When an As dangling bond (backed by one Al, one Ga and one In) with added OH near the interface of Al2O3 on As-terminated In0.5Ga0.5As(001) (1.1 Å below the upper Al2O3/As-terminated In0.5Ga0.5As(001) interface (interface 1), in the In0.5Ga0.5As) is calculated with HISS (remark: one site in one model; the site was built around H, so may be tight; a lower structure may be missing; the passivant doesn't stay bonded at the defect; the defect moves or rebonds away from this site; not checked against measurements), the reaction energy for passivation exchanging atoms with gas-phase O2 and H2, Fermi level at mid-gap of In0.5Ga0.5As, exothermic negative is -3.70 eV and the passivation energy ΔE_pass with H2O as precursor and 1/2 H2 as by-product (negative = exothermic), E_F at midgap of In0.5Ga0.5As is -0.94 eV.
When a Si dangling bond (backed by three C) with added OH near the interface of nitrided SiO2 on the polar faces of 4H-SiC (Si-face 4H-SiC(0001)/nitrided SiO2 interface 1, 0.7 Å on the 4H-SiC side) is calculated with DFT (r2SCAN) (remark: one site in one model; the site was built around H, so may be tight; a lower structure may be missing; its depth differs with its charge; not checked against measurements), the passivation reaction energy (negative if exothermic) exchanging atoms with O2 molecules and H2 molecules (Fermi level at mid-gap of 4H-SiC) is -5.02 eV and the passivation reaction energy (negative if exothermic) from H2O, releasing 1/2 H2, Fermi level at mid-gap of 4H-SiC is -2.54 eV.
When the Si dangling bond backed by Si_2O, with added OH, in the interface region of Al2O3 on a Si(001) substrate (0.6 Å beneath the top (001) surface of Si in contact with Al2O3, interface 1) is calculated with HISS (remark: one site in one model; the site was built around H, so may be tight; a lower structure may be missing; not checked against measurements), the passivation energy relative to molecular O2 and H2, E_F at Si mid-gap, negative when exothermic is -4.82 eV and the ΔE_pass (from H2O, 1/2 H2 released, E_F at Si midgap, negative if exothermic) is -2.06 eV.